- ZrAuZn2 in Fm-3m, (110) surface, 4.5 Å film: r²SCAN+SOC work function φ 4.1 eV
- Co3Ni2Si10 in I4/mmm: PBEsol incompressibility 187 GPa
- LaAl4 in I4/mmm, neutral B interstitial, 25-atom cell: PBEsol electronic density of states near the Fermi level (within about 0.4 eV) 0.450 states/eV per atom
- PtNi₃Ge₄ in Pm, #6: HSE06 electronic density of states near the Fermi level (within about 0.4 eV) 0.228 states/eV per atom, Voigt–Reuss–Hill shear modulus 74.94 GPa, E_Hill 193.6 GPa, Voigt-Reuss-Hill Poisson ratio ν_VRH 0.292
- Ti₃Cu₄Si₂ in P-62m, #189, neutral point defect Ti(Cu) (12-fold site), 27-atom cell, from the pure elements: HSE06 (remark: doubtful: it includes the strain energy of another functional's geometry) E_f 0.6 eV
- Mg₂LaNi₉ in R-3m, #166, neutral point defect V(Ni) (site 2 of 3), 36-atom cell, from the pure elements: PBEsol E_f 0.6 eV
- MgZn₃S₂Te₂ in P3m1, #156, point defect Al(Mg) (next to 3 S and 1 Te), 1 in 6: SCAN+rVV10 (remark: doubtful) cell spin magnetic moment 0.330 μB, maximum local spin moment 0.038 μB
- Ta4N5 in I4/m: r2SCAN cell length a 6.877 Å, c-axis lattice parameter 4.268 Å [expt.: a = 6.84, c = 4.241 Å (tetragonal)]